First-principles data

Crystal & Theory & Result \\
\hline
AlCp adsorbed on Al-terminated θ-CuAl2(001) & rev-vdW-DF2 & shortest bond from adsorbate Al to surface Al 2.60 Å; longest Al-C bond length within the adsorbate 2.33 Å; longest C-C bond length within the adsorbate 1.43 Å \\
Al(N(CH$_{3}$)$_{2}$)2Cp adsorbed on the Al/Sc-terminated Al$_{3}$Sc(111) surface & rev-vdW-DF2 & shortest bond from adsorbate Al to surface Al 2.66 Å; shortest bond from adsorbate Al to surface Sc 3.00 Å; shortest bond from adsorbate N to surface Sc 2.42 Å; shortest bond from adsorbate N to surface Al 2.11 Å; shortest bond from adsorbate C to surface Sc 2.74 Å; longest Al-N bond length within the adsorbate 1.96 Å \\
surface-bound AlH$_{2}$F on aluminum-terminated Al$_{3}$Ta(110) & rev-vdW-DF2 & shortest bond from adsorbate Al to surface Al 2.69 Å; shortest bond from adsorbate Al to surface Ta 2.78 Å; shortest bond from adsorbate F to surface Al 1.90 Å; shortest bond from adsorbate H to surface Al 1.76 Å; Al-F bond length within the adsorbate 1.86 Å; longest Al-H bond length within the adsorbate 1.80 Å \\